Computed values

WNbS3Te in Pmm2, Ga at the W position (10-fold site), substitution level 1/4 / r2SCAN+rVV10 / mean density of states in a window of roughly ±0.4 eV centred on E_F 0.283 states/eV per atom